Simulation summary

orthorhombic B1 S1 Se2 Y4 (Cmmm) was studied in r²SCAN+SOC, where its average volume per atom equals 22.5 Å³ per atom.